Compound & Case & Theory & Remark & Result \\
\hline
interfacial Cl at coincident Cu(001)/TiN(001) & lowest-energy site, one solute atom per 0.83 nm², 13:9 surface unit cell match, twist angle 33.7°, TiN strain 1.5% and 1.5% & r2SCAN & an idealized interface, with no sites tried inside the TiN & shortest Cl–Cu interatomic distance involving the solute 2.43 angstrom; shortest Cl–Ti interatomic distance involving the solute 2.51 angstrom; shortest Cl–N interatomic distance involving the solute 2.91 angstrom; Bader charge of solute Cl -0.67 e; V$_{Voronoi}$ of the Cl solute 15.1 Å³ \\
Cl at the Σ7 (111) twist grain boundary in fcc Cu & most stable site, one solute atom per 1.16 nm² & r2SCAN & - & shortest Cl–Cu interatomic distance involving the solute 2.35 angstrom; Bader charge of solute Cl -0.60 e; V$_{Voronoi}$ of the Cl solute 13.1 Å³ \\